Simulation summary

single-layer SnS-type Pb2STe with upper Pb/S and lower Pb/Te atoms, structure relaxed starting from a polar configuration; DFT-PBEsol (remark: not checked against measurements); energy of the valence band top measured from the vacuum level above -4.188 eV; conduction band minimum relative to the top vacuum level -3.239 eV
amorphous HfSiO4 network, reaction Si-O + NH3 → Si-NH2 + H-O of one molecule with one Si-O bond, single reaction site picked for a low TS: breaking bond 1.6 Å, first shell of attacked Si 4 O, first shell of leaving O 2 Si, angle at leaving atom 130°; r2SCAN+rVV10 (remark: this method missed its lab check on reaction energies; a learned potential made the glass; the search is unsure in glasses with a metal; the attacked bond doesn't fully break); energy of reaction from the separated gas molecule and glass, negative when energetically favored -0.47 eV
α-alumina (space group No. 167), substitutional nickel on the aluminum site (NiAl), charge -2, spin 1/2, about C1 symmetry, nucleus: O with 3 Al at 1.78 to 1.86 Å and 1 Ni at 1.98 Å, 1.98 Å from the atom with the most spin; DD-PBE0 on HSE06 geometries; isotropic hyperfine parameter a for ¹⁷O -9.52 MHz; anisotropic part b of the ¹⁷O hyperfine interaction (A∥ = a_iso + 2b) -2.63 MHz; ¹⁷O CQ 2.15 MHz; spin-up minus spin-down electron count in the atom's Voronoi cell 0.006 electrons
amorphous In-Ga-Zn oxide (In:Ga:Zn = 1:1:4), O atom (of a hydroxyl; neighbours Zn at 1.97 Å (which has 5 O), Zn at 2.07 Å (5 O), Zn at 2.09 Å (5 O); H at 0.970 Å; 0.97 Å from the defect) at interstitial H (charge +1; as a hydroxyl; nearest metals Zn at 2.4 Å, Zn at 2.4 Å, Zn at 2.5 Å, Zn at 2.7 Å and In at 2.7 Å), 1 eV broadening, energy scale calibrated to ZnO's measured peak; LAK with a full core hole on r2SCAN geometries (remark: such values missed their lab check; a learned potential made the glass); O K-edge onset energy (σ = 0.25 Mb) 533.54 eV; centroid energy of the O K-edge absorption spectrum between 528 and 548 eV 539.64 eV; position of the 1st of 3 absorption peaks at the O K edge 535.5 eV; absorption peak position E_peak at the O K edge (peak 2 of 3) 538.3 eV; O K-edge XANES peak position (peak 3 of 3) 543.7 eV
unfunctionalized (0001) face of hexagonal La2O3, surface O atom (bonded to 4 La; 1.0 Å below the adsorbate-free surface's top heavy atom) beside reacted Si2H6 (split into SiH3 (on O) and SiH3 (on La)), surface coverage 0.83 nm⁻²; r2SCAN on r2SCAN+rVV10 geometries (remark: other products may be lower); ground-state QTAIM charge of O -1.35 e
(-111)-oriented monoclinic HfO2 after surface hydroxylation (2.3 × 10¹⁴ terminal and 2.3 × 10¹⁴ bridging OH groups/cm²), S atom (bonded to O and Cl, and to O of the surface; accepting an H bond from O) of intact adsorbed SOCl2, surface coverage 0.76 nm⁻²; r2SCAN on r2SCAN+rVV10 geometries (remark: partly dissociated, with a bond stretched by over 18%; at best metastable, as a reacted form is lower; less sure, as electrons probably drifted into a level that the hole pulls down); Bader charge of S with the core hole (hole charge included) 1.68 e; increase in the adsorbate's Bader electron population with the core hole (an overestimate of the charge transfer) 0.64
clean (111)B surface of InAs with 2×2 reconstruction, reaction HCl(g) → Cl* + H* (dissociative adsorption) at two atoms of one trimer (bare As and bare As), 1.92 nm² surface cell; RPBE//r2SCAN+rVV10 (remark: r2SCAN+rVV10 missed its lab check on barriers; a lower path may exist); transition-state energy relative to the adsorbed state 1.18 eV; transition-state energy relative to the separated reactants 1.18 eV; barrier for the reverse reaction 0.05 eV
a-Si2N2O with 1.7 NH2/nm², 3.4 OH/nm² and 3.4 NH/nm², Al atom (bonded to 2 C and Cl, and to O of the surface) of intact adsorbed AlMe2Cl, surface coverage 0.85 nm⁻²; HSE06 ΔSCF on r2SCAN+rVV10 geometries (remark: not checked against measurements; one small patch, and a learned potential made the glass; the surface is metastable, as it has a lower form); ΔEB(Al 2p3/2) relative to gaseous Me2AlCl (reference Al bound to 2 C and Cl) -2.04 eV
polar orthorhombic (space group No. 29) ZrO2 co-substituted with La (6.25% of cation sites) and Sc (6.25% of cation sites) plus compensating O-site vacancies (3.12% of O sites), zero external stress, one Zr28La2Sc2O62 SQS supercell, one domain, index 1 for the long axis and 3 for the polar axis, pointing along P relative to fluorite; DFT-HSE06 (remark: not checked against measurements; a more distorted form of the stress-free polar phase is lower); C11 311 GPa; C22 358 GPa; C33 369 GPa; C23 124 GPa; C13 99 GPa; C12 123 GPa
Si-site vacancy in the interface region of SiO2 on a 4H-SiC(1-100) substrate, interface 1, site 1.0 Å inside 4H-SiC, with 3 C and 1 O nearest neighbours bonded; DFT-HSE06 (remark: one site in one model; one charge is only metastable; the defect moves or rebonds away from this site; includes a wider rearrangement of the stack; its rebonding leaves an atom further out short of a bond; not converged with the cell's size; this method missed its lab check; includes rebonding); vertical transition level for charge -2 to -1 above the VBM of 4H-SiC 2.83 eV; structural relaxation energy after vertical charging, q = -2 to q = -1 0.91 eV; mass-weighted structural difference between the equilibrium geometries in charge states -1 and -2 8.4 amu^½ Å
W(110), with half a layer of O in threefold hollows (2×1), surface W atom (bonded to 2 O and 10 W, and to F of the adsorbate; 1.2 Å below the adsorbate-free surface's top heavy atom) beside reacted MoF6 (split into F5Mo (on O and W) and F (on W)), coverage 0.88 per nm²; r2SCAN on r2SCAN+rVV10 geometries (remark: other products may be lower); ground-state QTAIM charge of W 0.71 e; Bader charge of W with the core hole (hole charge included) 0.18 e
the product complex of the gas-phase ligand exchange Pt(CH3)2(cod) + BCl3 → Pt(CH3)(cod)Cl + BCl2CH3, singlet; cod: 1,5-cyclooctadiene; ωB97X-D3(BJ); d(Pt–C) for the bond broken by the reaction 4.65 Å; Mayer bond order for the platinum–carbon bond that undergoes cleavage in the reaction 0.00; d(B–Cl) for the bond broken by the reaction 3.19 Å; Mayer bond order for the boron–chlorine bond that undergoes cleavage in the reaction 0.06; distance between the Pt and Cl atoms that become bonded in the reaction 2.32 Å; bond order (Mayer) of the Pt–Cl bond formed on going from reactants to products 0.73
*CHCHCCH → *CHCCHC + *H over Rh(100); optB88-vdW//rev-vdW-DF2 (remark: not checked against measurements); energy of reaction with all species adsorbed separately 0.21 eV
hydroxylated anatase TiO2(001) at a terminal OH coverage of 4.7 nm⁻², O atom (in HO2; bonded to O, and to Ti of the surface; accepting an H bond from O) of the adsorbed product of the step OH* + H2O2 → OOH* + H2O, surface coverage 0.78 nm⁻²; PBEsol ΔSCF on r2SCAN+rVV10 geometries (remark: not checked against measurements; the real surface's full reconstruction is left out; the product may have lower forms; less sure, as electrons probably drifted into a level that the hole pulls down); BE(O 1s) − BE(O 1s of O bonded to H and O in gaseous H2O2) -2.94 eV
Sc(MeCp)3 adsorbed on Al/Sc-terminated Al3Sc(111) precovered with 6.9 H per nm², surface cell area 2.03 nm²; rev-vdW-DF2 (remark: this method missed its lab check on clean surfaces; the surface itself rearranges; the search may have missed a lower arrangement of the layer); adsorption energy, with more negative values meaning stronger binding -1.17 eV; adsorption energy relative to that on the clean surface (positive = destabilized) 0.46 eV
(101)-oriented alpha-cristobalite SiO2 with 4.9 Q3 Si-OH surface sites per nm², band of the antisymmetric C-H stretch of CH2 bonded to two C (mixed with the C-H stretch of CH bonded to two C and Ir; 3 modes per cell) at the reacting site after the step O-H* + Ir(EtCp)(cod) → O-Ir(cod)* + EtCpH (cod = 1,5-cyclooctadiene), cell area 1.6 nm²; DFT-PBEsol (remark: not checked against measurements; another conformer than in r2SCAN+rVV10; the product may have lower forms); out-of-plane IR intensity per cell 11 km/mol
α-arsenic triselenide, substitutional vanadium on the arsenic site, 4e position, CN = 3 (Se), average neighbour distance 2.42 Å; r2SCAN+rVV10; Bader charge on V for defect charge state q = +1 1.40 e; Bader charge on V for defect charge state q = 0 1.34 e; Bader charge on V for defect charge state q = -1 1.21 e
reactant complex of the gas-phase ligand exchange Cu(hfac)(cod) + AlH3 → CuH(cod) + AlH2(hfac), singlet; cod: 1,5-cyclooctadiene, hfac: hexafluoroacetylacetonate; ωB97X-D3(BJ); d(Cu–O) for the bond broken by the reaction 2.13 Å; Mayer bond order for the copper–oxygen bond that undergoes cleavage in the reaction 0.38; d(Al–H) for the bond broken by the reaction 1.67 Å; Mayer bond order for the aluminum–hydrogen bond that undergoes cleavage in the reaction 0.62; distance between the Cu and H atoms that become bonded in the reaction 1.65 Å; bond order (Mayer) of the Cu–H bond formed on going from reactants to products 0.37
fluorinated monoclinic HfO2(-111), with 18.3 F per nm², reaction Hf* + 4 F* + 4 Hacac(g) → Hf vacancy + Hf(acac)4(g) + 4 HF(g) at a top Hf atom (originally bonded to 6 F; already out on the surface, 6.3 Å from its lattice site), in a rebuilt form of the surface, 1.31 nm² cell; RPBE//r2SCAN+rVV10 (remark: r2SCAN+rVV10 missed its lab check on which materials etch; the surface has many rebuilt forms, and lower ones may exist; the surface is metastable, as it has a lower form); overall reaction energy, normalized per atom removed 2.79 eV
interstitially dissolved sulfur just under the stepped (10-15) face of ruthenium, 1.0 S nm⁻², minimum-energy subsurface site no deeper than 2.15 Å; BEEF-vdW on rescaled rev-vdW-DF2 geometries (remark: the same calculation in rev-vdW-DF2 missed its lab check on pure metals; a host atom moved far off its site; metastable, as a structure with a displaced host atom lies lower); absorption energy E_abs (S from gaseous H2S minus H2, negative values exothermic) 1.34 eV; relative energy (on-surface sulfur taken as zero) 3.92 eV
the gas-phase silylation W((CH3)3CN)2(N(CH3)2)2 + SiH4 → W((CH3)3CN)2(N(CH3)2)(SiH3) + HN(CH3)2; transition-state theory with Eckart tunneling on PBE0-D3(BJ)//ωB97X-D3(BJ) (remark: not checked against measurements); log10(k∞/cm³ molecule⁻¹ s⁻¹) at 100 °C -30.4; log10(k∞/cm³ molecule⁻¹ s⁻¹) at 200 °C -26.8; log10(k∞/cm³ molecule⁻¹ s⁻¹) at 300 °C -24.4; log10(k∞/cm³ molecule⁻¹ s⁻¹) at 400 °C -22.7
bare CoSi2(111), ending in a Si-Co-Si trilayer, surface Co atom (bonded to 7 Si, and to Nb of the adsorbate; 0.6 Å below the adsorbate-free surface's top heavy atom; one of 3 alike) beside reacted NbCl5 (split into Cl3Nb (on Co and Si) and 2 × Cl (on Si)), coverage 0.91 per nm²; RPBE ΔSCF on r2SCAN+rVV10 geometries (remark: its lab check passed, but had no case like this; its calibration, in a metal, may not carry over; other products may be lower); Co 2p3/2 BE (vs. EF, one-point calibration to experiment) 778.45 eV
rutile tin dioxide, substitutional gold on the tin site (AuSn), charge 0, spin 1/2, about C2h symmetry, nucleus: Sn with 6 O at 2.05 to 2.07 Å, 5.73 Å from the atom with the most spin, mean of 4 alike; PBEsol on HSE06 geometries; spin-up minus spin-down electron count in the atom's Voronoi cell 0.000 electrons
AlN(0001) slab with three F adatoms per four first-layer Al atoms, surface Al atom (bonded to 3 N and F; 1.8 Å below the adsorbate-free surface's top heavy atom) beside intact adsorbed AlMe2Cl, surface coverage 1.00 nm⁻²; r2SCAN+rVV10 (remark: the slab has an unscreened polarization field; at best metastable, as a reacted form is lower; a bond of the surface opens); Al-N bond length (min) 1.86 Å; d_max(Al–N) 1.92 Å; bond length d(Al-F) 1.91 Å
bare MgO(100), C atom (bonded to O and Mo, and to O of the surface) of intact adsorbed Mo(CO)6, coverage 0.71 per nm²; r2SCAN ΔSCF on r2SCAN+rVV10 geometries (remark: its lab check passed, but had no case like this; a bond of the surface opens; less sure, as electrons probably drifted into a level that the hole pulls down); BE(C 1s) relative to E_vac of the surface prior to adsorption (single-line experimental calibration) 291.43 eV
Bi interstitial in a-La2O3, total charge +5, EF halfway between the band edges, sample mean over cells with the metal at each cell's lowest-energy site; DFT-r2SCAN (remark: not checked against measurements; a learned potential made the glass; the glass settled further in some cells; charge or spin leaves the guest in some cells); incorporation energy with respect to bulk Bi 3.81 eV; dissolution energy with respect to a free Bi atom 1.53 eV
RhAl (rhodium aluminide) (space group No. 221), vacancy-assisted iridium migration, starting from Ir_Al + V_Al, lowest-energy pair with Ir moved to the Rh site; RPBE on r2SCAN geometries (remark: the same calculation in r2SCAN missed its lab check; an upper bound); activation energy for diffusion with a frozen-in vacancy concentration 1.86 eV
the gas-phase ligand exchange MoO2F2 + SiH(CH3)3 → MoH(O)2F + SiF(CH3)3; PBE0-D3(BJ)//ωB97X-D3(BJ) (remark: not checked against measurements); heat of reaction ΔH at 298 K -23.8 kJ mol⁻¹
amorphous Si3N4 with 4.3 F and 4.3 NH per nm², B atom (bonded to 3 Cl, and to N of the surface) of intact adsorbed BCl3, coverage 0.86 per nm²; r2SCAN on r2SCAN+rVV10 geometries (remark: one small patch, and a learned potential made the glass; the surface is metastable, as it has a lower form); ground-state QTAIM charge of B 2.09 e; Bader charge of B with the core hole (hole charge included) 0.75 e; increase in the adsorbate's Bader electron population with the core hole (an overestimate of the charge transfer) 0.54
a-Ga-Zn-O (cation ratio Ga:Zn = 2:1), 14 O atoms (those within 4 Å of the defect) at an O vacancy holding one H (charge -1; as H on metal; the missing O was bonded to 3 Ga; nearest metals Ga at 1.2 Å, Ga at 1.8 Å, Ga at 2.8 Å, Ga at 2.9 Å and Zn at 3.5 Å); DFT-r2SCAN (remark: not checked against measurements; a learned potential made the glass; metals trap two of the electrons; without the cell's charged background, about 0.2 eV higher per unit of positive charge); mean initial-state ΔEB(O 1s) relative to the same atoms with no defect -0.05 eV
clean C54-TiSi2(001), C atom (bonded to 2 H, N and C; one of 4 alike) of intact adsorbed Hf(NEtMe)4, surface coverage 0.64 nm⁻²; r2SCAN ΔSCF on r2SCAN+rVV10 geometries (remark: its lab check passed, but had no case like this; the thin slab distorts; the surface is metastable, as it has a lower form; the hole is probably overscreened in this small cell; a charge-transfer final state, so the main line may lie higher); C 1s BE (vs. EF, one-point calibration to experiment) 286.64 eV
a-In-Zn-O (cation ratio In:Zn = 1:2), O atom (bonded to 3 In and 1 Zn; 2.74 Å from the defect) at an O vacancy holding one H (charge -1; as H on metal; the missing O was bonded to 4 Zn; nearest metals Zn at 1.6 Å, Zn at 1.6 Å, Zn at 1.8 Å, Zn at 2.1 Å and Zn at 3.3 Å); DFT-r2SCAN (remark: not checked against measurements; a learned potential made the glass; it may ionize in a larger cell; metals trap two of the electrons, and in HSE06 such forms are almost never as stable as charge +1; without the cell's charged background, about 0.2 eV higher per unit of positive charge; with the core hole its sign may differ); initial-state chemical shift of the O 1s binding energy from its mean in the defect-free film -0.28 eV; O 1s binding energy shift in the initial-state approximation, relative to the same atom without the defect -0.21 eV